Computed values

Calculations on CH3CH2CH2N(CH3)CH3 adsorbate on the aluminum-terminated (001) face of θ-CuAl2 with r2SCAN+rVV10//rev-vdW-DF2 (remark: the same calculation in rev-vdW-DF2 missed its lab check) yield an E_ad (negative = bound) of -1.12 eV and a formation energy (gas-phase references: CH4, NH3, H2) of 3.22 eV.
With r2SCAN+rVV10//rev-vdW-DF2, we obtain for PtF2 adsorbed on Si-terminated PtSi(011) (axes b < a < c) (remark: the same calculation in rev-vdW-DF2 missed its lab check; some starts fell apart, so it may be short-lived) an E_ad (negative = bound) of -3.60 eV and a formation energy with Pt(s), HF(g) and H2(g) as reference states of 1.05 eV.
Calculations on CO2 adsorbed on hydroxylated rutile SnO2(110), with 4.7 terminal OH and 4.7 bridging OH per nm² (coverage 0.78 per nm², intact) with r2SCAN+rVV10 (remark: not checked against measurements; depends on the slab's thickness) yield an energy of adsorption, negative when adsorption is favorable of -0.32 eV.
Calculations on HF on Ir(111) bearing a (2×2) quarter layer of O at fcc sites (adsorbed as the whole molecule, 0.98 per square nanometre) with vdW-DF2 (remark: not checked against measurements; at best metastable, as a reacted form is lower in r2SCAN+rVV10) yield an energy of adsorption, negative when adsorption is favorable of -0.27 eV.